{"formula": "loss of one Cl atom from adsorbed MoO2Cl2 to the Mo(321) surface, leaving MoO2Cl* and Cl*, at a silicon precoverage of 5.4 atoms per nm²", "case": "simulation cell of 1.11 nm² in the surface plane", "xc": "rev-vdW-DF2", "remark": "this method missed its lab check on clean surfaces' barriers; the barrier may be too high, as the path starts above the reactants' lowest state", "apparent activation energy relative to the gas-phase reactant [eV]": -3.30}
{"formula": "SiH2I2* → SiHI2* + H* step on Ni/Si-terminated NiSi(111) carrying 1.3 preadsorbed N,N'-diisopropylacetamidinate (iPr-amd) ligands per nm²", "case": "1.54 nm² cell, iPr-amd: N,N'-diisopropylacetamidinate", "xc": "RPBE//rev-vdW-DF2", "remark": "any barrier to entering the layer is left out", "apparent activation energy relative to the gas-phase reactant [eV]": 1.37}
{"formula": "the reaction Ru(MeCp)2* → Ru(cyclo[C(CH2)CHCHCHCH])(MeCp)* + H* on Ru(0001) precovered with 7.5 CO per nm²", "case": "1.59 nm² cell", "xc": "RPBE//rev-vdW-DF2", "remark": "any barrier to entering the layer is left out", "apparent activation energy relative to the gas-phase reactant [eV]": 2.15}
{"formula": "the reaction MoO2Br2* → MoOBr2* + O* on Si-terminated Mo3Si(110) precovered with 5.9 I per nm²", "case": "1.35 nm² cell", "xc": "RPBE//rev-vdW-DF2", "remark": "the layer rearranges into a higher form than its reference, and a lower one may exist", "apparent activation energy relative to the gas-phase reactant [eV]": 2.18, "TS energy shift, covered minus clean surface, gas-referenced [eV]": 2.80}
{"formula": "reaction AlH(CH3)2* → AlH(CH3)* + CH3* on Al-terminated RuAl(100) precovered with 2.5 (EtCp) per nm²", "case": "simulation cell of 1.61 nm² in the surface plane", "xc": "rev-vdW-DF2", "remark": "this method missed its lab check on clean surfaces' barriers; the barrier may be too high, as the path starts above the reactants' lowest state; the layer rearranges into a higher form than its reference, and a lower one may exist; the search may have missed a lower arrangement of the layer; the barrier may be too low, as DFT didn't follow the whole path", "apparent activation energy relative to the gas-phase reactant [eV]": 0.35}
{"formula": "the reaction H2O* → OH* + H* on Ir(211) precovered with 1.6 acac per nm²", "case": "1.82 nm² cell, acac: acetylacetonate", "xc": "RPBE//rev-vdW-DF2", "remark": "the layer has a lower arrangement that the search missed; counts from the reactant's rearranged layer; the top may be too high, as its layer is in a higher form than the reactant's; the search may have missed a lower arrangement of the layer; any barrier to entering the layer is left out", "apparent activation energy relative to the gas-phase reactant [eV]": 0.73}
{"formula": "reaction Al(iPr-amd)Cl2* → AlCl2* + iPr-amd* on Al/Cu-terminated η2-CuAl(001) (axes b < c < a)", "case": "iPr-amd: N,N'-diisopropylacetamidinate", "xc": "RPBE//rev-vdW-DF2", "apparent activation energy relative to the gas-phase reactant [eV]": 0.57}
{"formula": "the reaction Rh(cod)(Cp)* → Rh(Cp)* + cod* on Rh(111) precovered with 7.6 CO per nm²", "case": "1.57 nm² cell, cod: 1,5-cyclooctadiene", "xc": "rev-vdW-DF2", "remark": "this method missed its lab check on clean surfaces' barriers; the barrier may be too high, as the path starts above the reactants' lowest state; any barrier to entering the layer is left out; DFT didn't follow the whole path", "apparent activation energy relative to the gas-phase reactant [eV]": -0.19}
{"formula": "the reaction Mo((CH3)3CN)2(N(CH3)2)2* → Mo((CH3)3CN)2(CH3NCH2)(N(CH3)2)* + H* on Si-terminated tetragonal MoSi2(112) precovered with 4.8 Cl per nm²", "case": "1.65 nm² cell", "xc": "r2SCAN+rVV10//rev-vdW-DF2", "remark": "the same calculation in rev-vdW-DF2 missed its lab check on clean surfaces' barriers; the surface itself rearranges; the layer rearranges into a higher form than its reference, and a lower one may exist; any barrier to entering the layer is left out", "apparent activation energy relative to the gas-phase reactant [eV]": -0.55}
{"formula": "the reaction CH3CCH* → CH3CC* + H* on Al/Ni-terminated NiAl(110) precovered with 5.3 Al(CH3) per nm²", "case": "0.94 nm² cell", "xc": "rev-vdW-DF2", "remark": "this method missed its lab check on clean surfaces' barriers; the layer rearranges into a higher form than its reference, and a lower one may exist; any barrier to entering the layer is left out", "apparent activation energy relative to the gas-phase reactant [eV]": -0.08}
{"formula": "the reaction Al(C2H5)3* → Al(C2H5)2* + C2H5* on Al-terminated Al3Ta(110) precovered with 5.0 I per nm²", "case": "1.4 nm² cell", "xc": "RPBE//rev-vdW-DF2", "remark": "the saddle has no imaginary mode on a rigid slab; any barrier to entering the layer is left out", "apparent activation energy relative to the gas-phase reactant [eV]": 1.03}
{"formula": "the reaction SiH3N(CH3)2* → SiH2N(CH3)2* + H* on Si-terminated tetragonal WSi2(112) precovered with 14.5 F per nm²", "case": "1.24 nm² cell", "xc": "rev-vdW-DF2", "remark": "this method missed its lab check on clean surfaces' barriers; the layer has a lower arrangement that the search missed; the surface itself rearranges; the layer rearranges into a higher form than its reference, and a lower one may exist; may include a further rebuilding of the surface; any barrier to entering the layer is left out", "apparent activation energy relative to the gas-phase reactant [eV]": 0.10}
{"formula": "Si2H6* → 2 SiH3* reaction on the silicon-terminated (111) surface of the C54 polymorph of TiSi2 carrying 10.3 CH3 nm⁻²", "case": "simulation cell of 1.36 nm² in the surface plane", "xc": "RPBE//rev-vdW-DF2", "remark": "the layer has a lower arrangement that the search missed; the barrier may be too high, as the path starts above the reactants' lowest state; the surface itself rearranges; the program warned about an electronic state; counts from the reactant's rearranged layer; the top may be too high, as its layer is in a higher form than the reactant's; may include a further rebuilding of the surface; the barrier may be too low, as DFT didn't follow the whole path", "apparent activation energy relative to the gas-phase reactant [eV]": 3.63}
{"formula": "surface dissociation step CH3CH2CH3* + * → CH3CH2CH2* + H* on Co/Si-terminated CoSi2(110)", "xc": "RPBE//rev-vdW-DF2", "apparent activation energy relative to the gas-phase reactant [eV]": 1.34}
{"formula": "reaction Si3H8* → SiH3SiHSiH3* + H* on Ni-terminated δ-Ni2Si(100) (axes b < a < c) precovered with 5.7 CO per nm²", "case": "simulation cell of 1.05 nm² in the surface plane", "xc": "RPBE//rev-vdW-DF2", "apparent activation energy relative to the gas-phase reactant [eV]": 0.44, "TS energy shift, covered minus clean surface, gas-referenced [eV]": 2.38}
{"formula": "reaction Sc(acac)3* → Sc(CH3C(O)CHC(CH2)O)(acac)2* + H* on Al/Sc-terminated Al3Sc(111) precovered with 15.3 Al per nm²", "case": "2.03 nm² cell, acac: acetylacetonate", "xc": "optB88-vdW//rev-vdW-DF2", "remark": "the same calculation in rev-vdW-DF2 missed its lab check on clean surfaces' barriers; the surface itself rearranges; the layer rearranges into a higher form than its reference, and a lower one may exist", "apparent activation energy relative to the gas-phase reactant [eV]": -1.43}
{"formula": "the reaction Si2H6* → 2 SiH3* on Si-terminated NiSi2(111) precovered with 1.7 PF3 per nm²", "case": "1.15 nm² cell", "xc": "RPBE//rev-vdW-DF2", "remark": "only an estimate, as no saddle converged", "apparent activation energy relative to the gas-phase reactant [eV]": 1.22, "TS energy shift, covered minus clean surface, gas-referenced [eV]": -0.05}
{"formula": "reaction SiH3N(CH3)2* → N(CH3)2* + SiH3* on Si-terminated PtSi(011) (axes b < a < c) precovered with 3.8 CH3 per nm²", "case": "simulation cell of 1.58 nm² in the surface plane", "xc": "r2SCAN+rVV10//rev-vdW-DF2", "remark": "the same calculation in rev-vdW-DF2 missed its lab check on clean surfaces' barriers; any barrier to entering the layer is left out", "apparent activation energy relative to the gas-phase reactant [eV]": -0.85}
{"formula": "the reaction HCN* → CH* + N* on Si-terminated NbSi2(10-12) precovered with 2.0 N per nm²", "case": "1.53 nm² cell", "xc": "r2SCAN+rVV10//rev-vdW-DF2", "remark": "the same calculation in rev-vdW-DF2 missed its lab check on clean surfaces' barriers; the surface itself rearranges; the search may have missed a lower arrangement of the layer; any barrier to entering the layer is left out", "apparent activation energy relative to the gas-phase reactant [eV]": -1.17}
{"formula": "reaction TiCpCl3* → TiCpCl2* + Cl* on Al-terminated Al3Ti(110) precovered with 7.1 CH3 per nm²", "case": "simulation cell of 1.4 nm² in the surface plane", "xc": "rev-vdW-DF2", "remark": "this method missed its lab check on clean surfaces' barriers; the layer has a lower arrangement that the search missed; the saddle has no imaginary mode on a rigid slab; the program warned about an electronic state; the search may have missed a lower arrangement of the layer; the layer is metastable", "apparent activation energy relative to the gas-phase reactant [eV]": 0.51}
{"formula": "reaction RuCl2(CO)3* → RuCl2(CO)2* + CO* on Ru/Si-terminated CsCl-type RuSi(110) precovered with 6.2 CH3 per nm²", "case": "simulation cell of 0.97 nm² in the surface plane", "xc": "rev-vdW-DF2", "remark": "this method missed its lab check on clean surfaces' barriers; the surface itself rearranges; the layer rearranges into a higher form than its reference, and a lower one may exist", "apparent activation energy relative to the gas-phase reactant [eV]": -0.86, "TS energy shift, covered minus clean surface, gas-referenced [eV]": 1.78}
{"formula": "Co(CO)3(NO)* → Co(CO)3* + NO* on the (100) face of CoSi, Co/Si-terminated, with 12.8 H nm⁻² preadsorbed", "case": "simulation cell of 1.17 nm² in the surface plane", "xc": "r2SCAN+rVV10//rev-vdW-DF2", "remark": "the same calculation in rev-vdW-DF2 missed its lab check on clean surfaces' barriers; the layer rearranges into a higher form than its reference, and a lower one may exist; only an estimate, as no saddle converged; the slab's lower magnetic state isn't used; further bonds break past the saddle", "apparent activation energy relative to the gas-phase reactant [eV]": -0.14}
{"formula": "the reaction Cu(Me-amd)* → Cu(CH3NC(CH3)NCH2)* + H* on Al-terminated θ-CuAl2(001) precovered with 6.2 C2H5 per nm²", "case": "1.46 nm² cell, Me-amd: N,N'-dimethylacetamidinate", "xc": "optB88-vdW//rev-vdW-DF2", "remark": "the same calculation in rev-vdW-DF2 missed its lab check on clean surfaces' barriers; the layer has a lower arrangement that the search missed; the surface itself rearranges; the layer rearranges into a higher form than its reference, and a lower one may exist", "apparent activation energy relative to the gas-phase reactant [eV]": -1.02, "TS energy shift, covered minus clean surface, gas-referenced [eV]": 2.83}
{"formula": "dissociation of surface-bound SiCl3OC(CH3)(CHC(CH3)(O)) into surface-bound acetylacetonate (acac) and SiCl3 on Sc/Si-terminated ScSi(010) (axes c < a < b)", "case": "acac: acetylacetonate", "xc": "RPBE//rev-vdW-DF2", "remark": "the path may rise further; it probably has a faster way to split; only an estimate, as no saddle converged", "apparent activation energy relative to the gas-phase reactant [eV]": -1.44}